Task: estimate the r²SCAN+rVV10 result for Mg₄Zn₄As₂Te₃Se₂ in R3m.
Answer: magnetic moment 0.00 μB/atom

Q: What does r²SCANh give for the vanadium oxide V₅O₉ in P1̄ (remark: the magnetic order is undecided)?
A: The magnetic moment is 0.00 μB/atom.

Q: What does r²SCAN give for the manganese silicide MnSi₂ in I4/mmm?
A: The magnetic moment is 0.00 μB/atom.

Q: What does r²SCAN give for the praseodymium nickel silicide PrNi₉Si₂ in I4₁/amd (remark: 4f moments left out)?
A: The magnetic moment is 0.00 μB/atom.

Task: estimate the r²SCAN+rVV10 result for Ga3SbS6 in R3.
Answer: magnetic moment 0.00 μB/atom

Task: estimate the r²SCAN result for CsYO2 in P63/mmc.
Answer: magnetic moment 0.00 μB/atom

Q: What does r²SCAN give for Li6Ga5N7 in R3m?
A: The magnetic moment is 0.00 μB/atom.

Task: estimate the r²SCAN result for the manganese titanium oxide MnTi₃O₆ in R3̄.
Answer: magnetic moment 0.00 μB/atom

Task: estimate the HSE result for Ba₃Sr₉Bi₄I₄Br₈ in C2/m.
Answer: magnetic moment 0.00 μB/atom

Task: estimate the r²SCAN result for LiAgInAlO₄ in P2₁/m.
Answer: magnetic moment 0.00 μB/atom

Q: What does r²SCAN give for Ca₃SbBO₃ in P6₃/mmc?
A: The magnetic moment is 0.00 μB/atom.

Task: estimate the r²SCAN result for Gd8V7O24 in P-1 (remark: the magnetic order is undecided).
Answer: magnetic moment 1.21 μB/atom

Task: estimate the HSE result for Cu₂₃ZnAs₇PoS₃₂ in Cm.
Answer: magnetic moment 0.00 μB/atom

Task: estimate the r²SCAN0 result for Ba35BeO36 in P3m1.
Answer: magnetic moment 0.00 μB/atom

Task: estimate the r²SCAN+rVV10 result for the cadmium protactinium oxide Cd₂Pa₂O₇ in Fd3̄m.
Answer: magnetic moment 0.00 μB/atom

Q: What does HSE give for Be₂SiO₄ in Cc?
A: The magnetic moment is 0.00 μB/atom.